First-principles data

PBEsol predicts that monoclinic AuAg7 (C2/m) (in the unit cell of Ag7Cu) has a B0 of 157 GPa.

r2SCAN gives tetragonal RhPtMnTa (I-4m2) a B0 of 214 GPa.